DFT results

## wurtzite AlN (P63mc), Ga on Al's site next to Ti on Al's site, charge 0, spin 1/2, about C1 symmetry, nucleus: Ti with 4 N at 1.96 to 2.05 Å, part of the defect and with the most spin
DD-PBE0 on HSE06 geometries results
remark: transition-metal guests' couplings missed their lab check; the orbital term is left out, and may be large
axial ⁴⁷Ti hyperfine coupling b (A∥ = a + 2b): 14.7 MHz